r2SCAN predicts that hexagonal V6HfGe6 in P6/mmm, hexagonal has a Hf-5d N(E_F) per eV per Hf atom of 0.17, a V-3d N(E_F) per eV per V atom of 0.73, a Ge-4s N(E_F) per eV per Ge atom of 0.007 and a Ge-4p N(E_F) per eV per Ge atom of 0.079.
r2SCAN gives Y3Ga11 in Immm an Y-4d N(E_F) per eV per Y atom of 0.32, a Ga-4s N(E_F) per eV per Ga atom of 0.062 and a Ga-4p N(E_F) per eV per Ga atom of 0.15.
r2SCAN predicts that hexagonal Zn3Ni2La in P6/mmm, hexagonal has a La-5d N(E_F) per eV per La atom of 1.27, a La-4f N(E_F) per eV per La atom of 0.092, a Ni-3d N(E_F) per eV per Ni atom of 0.65 and a Zn-3d N(E_F) per eV per Zn atom of 0.015.
r2SCAN predicts that Mn2Sb3Te in Pm has a Mn-3d N(E_F) per eV per Mn atom of 0.34, a Sb-5s N(E_F) per eV per Sb atom of 0.042, a Sb-5p N(E_F) per eV per Sb atom of 0.37, a Te-5s N(E_F) per eV per Te atom of 0.018 and a Te-5p N(E_F) per eV per Te atom of 0.28.
r2SCAN gives hexagonal Pb3Zr5O in P6_3/mcm, hexagonal a Zr-4d N(E_F) per eV per Zr atom of 0.96, a Pb-6s N(E_F) per eV per Pb atom of 0.009, a Pb-6p N(E_F) per eV per Pb atom of 0.10 and an O-2p N(E_F) per eV per O atom of 0.11.
r2SCAN gives tetragonal Zn5Y4Ba in P4/mmm, tetragonal a Ba-5d N(E_F) per eV per Ba atom of 0.68, an Y-4d N(E_F) per eV per Y atom of 1.32 and a Zn-3d N(E_F) per eV per Zn atom of 0.017.
r2SCAN predicts that orthorhombic Al3YLa in Cmcm, orthorhombic has a La-5d N(E_F) per eV per La atom of 0.82, a La-4f N(E_F) per eV per La atom of 0.050, an Y-4d N(E_F) per eV per Y atom of 0.89 and an Al-3p N(E_F) per eV per Al atom of 0.26.
r²SCAN+rVV10 predicts that Na3CrV2Te6 in C2/m has a Cr-3d N(E_F) per eV per Cr atom of 0.034, a V-3d N(E_F) per eV per V atom of 1.01, a Te-5s N(E_F) per eV per Te atom of 0.003 and a Te-5p N(E_F) per eV per Te atom of 0.26.
r2SCAN predicts that tetragonal W4Ta5Ti in P4/mmm, tetragonal has a Ti-3d N(E_F) per eV per Ti atom of 1.21, a Ta-5d N(E_F) per eV per Ta atom of 0.65 and a W-5d N(E_F) per eV per W atom of 0.78.
r2SCAN gives orthorhombic Zn2CuLa in Cmcm, orthorhombic a La-5d N(E_F) per eV per La atom of 0.85, a La-4f N(E_F) per eV per La atom of 0.086, a Cu-3d N(E_F) per eV per Cu atom of 0.052 and a Zn-3d N(E_F) per eV per Zn atom of 0.009.
r2SCAN predicts that tetragonal SnHfRu2 in P4/mmm, tetragonal has a Ru-4d N(E_F) per eV per Ru atom of 0.093, a Hf-5d N(E_F) per eV per Hf atom of 0.006, a Sn-5s N(E_F) per eV per Sn atom of 0.002 and a Sn-5p N(E_F) per eV per Sn atom of 0.008.
r2SCAN gives orthorhombic Pd5LaAs2 in Immm, orthorhombic a La-5d N(E_F) per eV per La atom of 0.50, a La-4f N(E_F) per eV per La atom of 0.091, a Pd-4d N(E_F) per eV per Pd atom of 0.43, an As-4s N(E_F) per eV per As atom of 0.037 and an As-4p N(E_F) per eV per As atom of 0.56.